HgCl2 (space group Cmce), temperature: 600, bands: hse06, doping: 21 by Boltzmann transport with scattering in proportion to the density of states (r2SCAN's bands fitted to HSE06's, with spin-orbit coupling) => Seebeck coefficient with 10²¹ holes per cm³ at 600 K, with scattering in proportion to the density of states 162 μV/K
Cu2CdSiS4 (space group Pmn2_1), temperature: 600, bands: hse06, doping: 21 by Boltzmann transport with scattering in proportion to the density of states (r2SCAN's bands fitted to HSE06's, with spin-orbit coupling) => Seebeck coefficient with 10²¹ holes per cm³ at 600 K, with scattering in proportion to the density of states 52 μV/K